Compound, Symmetry, Method, Hole mass (harmonic mean over directions) [m_e]
K2HgSe, Fm-3m, DFT (r2SCAN), 0.611